## Ti2Co3Al3 [P-4m2]
RPBE results
electronic density of states near the Fermi level (within about 0.2 eV): 0.975 states/eV per atom

## BaSrRu2O6 [Amm2]
SCAN results
electronic density of states near the Fermi level (within about 0.2 eV): 0.567 states/eV per atom

## Mo2CoNiSi2 [R-3m], under biaxial strain of +2% in the (0001) plane, other dimensions fixed
PBEsol results
electronic density of states near the Fermi level (within about 0.2 eV): 0.650 states/eV per atom
strain energy Es: 14.75 meV per atom
mean biaxial stress (tension positive): 8.266 GPa

## TaOS [Pmn21], at 1.5 GPa
PBE results
electronic density of states near the Fermi level (within about 0.2 eV): 0.450 states/eV per atom

## PbTi2SnS6 [P4/mmm]
PBEsol results
remark: doubtful
electronic density of states near the Fermi level (within about 0.2 eV): 0.306 states/eV per atom

## Mg5Al3 [C2]
PBEsol results
electronic density of states near the Fermi level (within about 0.2 eV): 0.428 states/eV per atom

## InB4Sb5 [R3m]
LDA results
remark: doubtful
electronic density of states near the Fermi level (within about 0.2 eV): 0.292 states/eV per atom

## GeSi2C2Sn [P3m1]
PW91 results
electronic density of states near the Fermi level (within about 0.2 eV): 0.127 states/eV per atom

## Ta3Sn [Pm-3n]
PBEsol results
electronic density of states near the Fermi level (within about 0.2 eV): 1.165 states/eV per atom

## WMoCo5Ir [Amm2]
PBEsol results
electronic density of states near the Fermi level (within about 0.2 eV): 0.811 states/eV per atom
spin polarisation near the Fermi level: 2.11 %
largest atomic spin magnetic moment: 0.514 Bohr magnetons

## VTaC2 [I41/amd], ε_[100] = +2%, uniaxial
AM05 results
electronic density of states near the Fermi level (within about 0.2 eV): 0.502 states/eV per atom

## Ag3Sb [Pm-3m]
PBE results
electronic density of states near the Fermi level (within about 0.2 eV): 0.295 states/eV per atom

## TaHf5 [P-62m], in the ScHf5 lattice
LDA results
electronic density of states near the Fermi level (within about 0.2 eV): 1.224 states/eV per atom

## TiCrC2 [R-3m], (0001)-plane biaxial strain: +0.8%
PBEsol results
electronic density of states near the Fermi level (within about 0.2 eV): 0.517 states/eV per atom
average band velocity magnitude at EF: 2.762 10⁵ m/s
strain energy Es: 2.240 meV per atom
mean biaxial stress (tension positive): 4.915 GPa

## layered perovskite Sr2MoO4
PBEsol results
electronic density of states near the Fermi level (within about 0.2 eV): 0.355 states/eV per atom

## Cu2CdGeO4 [P-3m1]
r2SCAN results
electronic density of states near the Fermi level (within about 0.2 eV): 0.409 states/eV per atom
spin polarisation near the Fermi level: -60.98 %
largest atomic spin magnetic moment: 0.213 Bohr magnetons

## HfVSi4 [Amm2], 10 GPa
PBEsol results
electronic density of states near the Fermi level (within about 0.2 eV): 0.555 states/eV per atom

## hcp silver, (11-20)-plane biaxial strain: -1.5%
rVV10 results
electronic density of states near the Fermi level (within about 0.2 eV): 0.290 states/eV per atom
average band velocity magnitude at EF: 13.13 10⁵ m/s
strain energy Es: 3.798 meV per atom
mean biaxial stress (tension positive): -2.036 GPa

## HgZnS2 [R-3m]
PBEsol results
electronic density of states near the Fermi level (within about 0.2 eV): 0.306 states/eV per atom
average band velocity magnitude at EF: 4.232 10⁵ m/s

## infinite-layer CaFeO2 [P4/mmm]
SCAN results
electronic density of states near the Fermi level (within about 0.2 eV): 0.310 states/eV per atom
average band velocity magnitude at EF: 4.039 10⁵ m/s
spin polarisation near the Fermi level: -65.72 %
largest atomic spin magnetic moment: 3.251 Bohr magnetons

## Sr2TiCoO6 [P4/mmm]
PBE results
electronic density of states near the Fermi level (within about 0.2 eV): 0.443 states/eV per atom
spin polarisation near the Fermi level: -87.31 %
largest atomic spin magnetic moment: 1.030 Bohr magnetons

## AuAgAl [R3m]
r2SCAN results
electronic density of states near the Fermi level (within about 0.2 eV): 0.265 states/eV per atom

## PtPdGeSi [P21/m], under biaxial strain of +1% in the (100) plane, other dimensions fixed
TPSS results
electronic density of states near the Fermi level (within about 0.2 eV): 0.282 states/eV per atom
strain energy Es: 3.267 meV per atom
mean biaxial stress (tension positive): 3.268 GPa

## arsenic (As) [Cmce], +3% strain along the [001] axis, no transverse cell relaxation
LDA results
electronic density of states near the Fermi level (within about 0.2 eV): 0.068 states/eV per atom
strain energy Es: 2.638 meV per atom
uniaxial tensile stress (negative in compression): 1.351 GPa